Simulation summary

ωB97X-D3(BJ) gives the gas-phase ligand exchange Ni(acac)2 + SiH3N(CH3)2 → Ni(N(CH3)2)(acac) + SiH3OC(CH3)(CHC(CH3)(O)) (acac: acetylacetonate) (remark: a ground state's spin is unsure) a S(TS) − S(reactants) at 298 K and 1 bar, triplet path, step 1 of 2, reactants at infinite separation of -227.1 J/(mol K) and a ΔZPE‡ of step 1 of 2, triplet, vs. separated reactants of 8.1 kJ/mol.
ωB97X-D3(BJ) predicts that the ligand swap between (COD)Pt(CH$_3$)$_2$ and SiH$_2$Cl$_2$ in the gas phase, forming (COD)PtH(CH$_3$) + SiHCl$_2$CH$_3$ (cod: 1,5-cyclooctadiene) has a singlet TS entropy with respect to the isolated reactants (step 1 of 2, 298 K, 1 bar) of -190.9 J/(mol K) and a zero-point energy contribution to the transition-state enthalpy relative to the separated reactants (singlet pathway, step 1 of 2) of 6.4 kJ/mol.
ωB97X-D3(BJ) gives the gas-phase reaction Hf(CH3)2Cp2 + Si(OH)3(Si(OH)3) → Hf(Si(OH)3)(CH3)Cp2 + Si(OH)3(CH3) (second reactant: a molecular model of an oxygen vacancy, which is an Si-Si bond; surface modeled: silica) (remark: another of the model's groups binds in the highest saddle, which may lie too low) a singlet TS entropy with respect to the isolated reactants (step 1 of 2, 298 K, 1 bar) of -246.1 J/(mol K) and a zero-point energy contribution to the transition-state enthalpy relative to the separated reactants (singlet pathway, step 1 of 2) of 17.2 kJ/mol.
ωB97X-D3(BJ) gives the gas-phase reaction of (acac)Ir(cod) with SiH$_2$Cl$_2$ to form Ir(SiHCl$_2$)(cod) and enolic acetylacetone (Hacac: acetylacetone (enol), acac: acetylacetonate, cod: 1,5-cyclooctadiene) a singlet TS entropy with respect to the isolated reactants (step 2 of 2, 298 K, 1 bar) of -170.4 J/(mol K) and a zero-point energy contribution to the transition-state enthalpy relative to the separated reactants (singlet pathway, step 2 of 2) of -1.7 kJ/mol.
ωB97X-D3(BJ) predicts that the gas-phase ligand exchange Ir(CH2CHCHCH2)Cp + Al(CH3)3 → Ir(CH2CHCHCH2)(CH3) + Al(CH3)2Cp has a singlet TS entropy with respect to the isolated reactants (step 1 of 2, 298 K, 1 bar) of -196.3 J/(mol K) and a zero-point energy contribution to the transition-state enthalpy relative to the separated reactants (singlet pathway, step 1 of 2) of 5.4 kJ/mol.
ωB97X-D3(BJ) predicts that the gas-phase protolysis TaI5 + (CH3)2NNH2 → Ta(CH3N(CH3)NH)I4 + HI has a singlet TS entropy with respect to the isolated reactants (step 1 of 2, 298 K, 1 bar) of -191.6 J/(mol K) and a zero-point energy contribution to the transition-state enthalpy relative to the separated reactants (singlet pathway, step 1 of 2) of 2.7 kJ/mol.
ωB97X-D3(BJ) gives the vapor-phase conversion of Pt(CH$_2$CHCH$_2$)$_2$ and AlH$_3$ into PtH(CH$_2$CHCH$_2$) and AlH$_2$(CH$_2$CHCH$_2$) by exchange of ligands a singlet TS entropy with respect to the isolated reactants (step 1 of 2, 298 K, 1 bar) of -158.2 J/(mol K) and a zero-point energy contribution to the transition-state enthalpy relative to the separated reactants (singlet pathway, step 1 of 2) of 9.6 kJ/mol.
ωB97X-D3(BJ) gives the bimolecular gas-phase insertion step SiF$_2$ + HfF$_4$ → Hf(SiF$_3$)F$_3$ a singlet TS entropy with respect to the isolated reactants (step 2 of 2, 298 K, 1 bar) of -135.6 J/(mol K) and a zero-point energy contribution to the transition-state enthalpy relative to the separated reactants (singlet pathway, step 2 of 2) of 2.2 kJ/mol.